With TPSS, we obtain for Pt substituting for Mg in MgO2 (Pa-3) (25% Pt) a net μ_spin per cell of 2 μB and a largest on-site spin moment of 0.283 μB.